## Hf3FeZn2 (space group Cmmm)
r2SCAN meta-GGA results
formation energy per atom: -0.2 eV/atom